Pt2In3 (space group P-3m1); r2SCAN meta-GGA; a-axis length: 4.562 Å; c-axis lattice parameter: 5.580 Å [experiment: a = 4.53, c = 5.51 Å (D5_13)]
BaIn4Ga3 intermetallic (space group P4/mmm, tetragonal); r2SCAN meta-GGA; a-axis length: 4.959 Å; c-axis lattice parameter: 8.330 Å
indium arsenate (space group I41/amd, tetragonal); r2SCAN meta-GGA; a-axis length: 6.847 Å; c-axis lattice parameter: 6.227 Å
ScNi5Al4 intermetallic (space group P4/mmm, tetragonal), Mn substitutional on Ni (14-fold site), 1 in 20; r2SCAN meta-GGA; a-axis length: 2.887 Å; c-axis lattice parameter: 14.96 Å; average distance from the impurity site to the 14 nearest atoms: 2.649 Å; change in average atomic volume: 0.046 %
rock-salt yttrium monoselenide; r2SCAN meta-GGA; a-axis length: 5.759 Å; theoretical density: 5.837 g/cc; average nearest-neighbour interatomic distance: 2.880 Å; closest atom–atom distance: 2.880 Å [experiment: a = 5.71 Å (rock-salt)]
SnGe12Si3 (space group Pm, monoclinic), P substitutional on Ge (site 12 of 12), 1 in 24; DFT (PBEsol); a-axis length: 7.006 Å; b lattice parameter: 4.024 Å; c-axis lattice parameter: 13.29 Å; average distance from the impurity site to the 4 nearest atoms: 2.468 Å; change in average atomic volume: 0.140 %
Sn2PtS6 (tin platinum sulfide) (space group C2/m, monoclinic); r2SCAN+D3(BJ); a-axis length: 13.14 Å; b lattice parameter: 3.624 Å; c-axis lattice parameter: 8.428 Å; theoretical density: 5.326 g/cc; average nearest-neighbour interatomic distance: 2.463 Å; lattice angle β of the conventional cell: 103.8 deg
SrCaAu2Zn2 (space group P-3m1); r2SCAN meta-GGA; a-axis length: 4.524 Å; c-axis lattice parameter: 7.898 Å; theoretical density: 7.738 g/cc; average nearest-neighbour interatomic distance: 2.833 Å; closest atom–atom distance: 2.612 Å
Ca3Pd2Au7 (space group C2/m); r2SCAN meta-GGA; a-axis length: 9.568 Å; b lattice parameter: 5.527 Å; c-axis lattice parameter: 9.738 Å; theoretical density: 11.68 g/cc; average nearest-neighbour interatomic distance: 2.860 Å; lattice angle β of the conventional cell: 109.1 deg
La2ScGe2 (lanthanum scandium germanide) (space group P4/mbm, tetragonal); r2SCAN meta-GGA; a-axis length: 7.562 Å; c-axis lattice parameter: 4.584 Å
HNiOCl (space group Cm, monoclinic); DFT (PBEsol); a-axis length: 5.623 Å; b lattice parameter: 3.247 Å; c-axis lattice parameter: 5.823 Å
TiFeO4 (space group I-4m2), Ru substituting for Fe, 1 in 5; r2SCAN meta-GGA (remark: doubtful); a-axis length: 3.783 Å; c-axis lattice parameter: 9.425 Å; average distance from the impurity site to the 6 nearest atoms: 1.934 Å; change in average atomic volume: 2.135 %
CoNi3Cu4 intermetallic (space group P4mm, tetragonal), Li substitutional on Cu (site 2 of 3), 1 in 16; r2SCAN meta-GGA; a-axis length: 3.518 Å; c-axis lattice parameter: 7.115 Å; average distance from the impurity site to the 12 nearest atoms: 2.514 Å; change in average atomic volume: -0.026 %
β-molybdenum digermanide, Zn substitutional on Ge, 1 in 18; r2SCAN meta-GGA; a-axis length: 3.309 Å; c-axis lattice parameter: 8.236 Å; average distance from the impurity site to the 10 nearest atoms: 2.724 Å; change in average atomic volume: -0.082 %
MgBeSi2P4 (space group I-4, tetragonal); r2SCAN meta-GGA; a-axis length: 5.364 Å; c-axis lattice parameter: 10.41 Å
Sr3Zn2Sn2 intermetallic (space group C2/m, monoclinic), Ca substitutional on Sr (12-fold site), 1 in 15; r2SCAN meta-GGA; a-axis length: 6.696 Å; b lattice parameter: 19.24 Å; c-axis lattice parameter: 4.593 Å; average distance from the impurity site to the 12 nearest atoms: 3.551 Å; change in average atomic volume: -0.729 %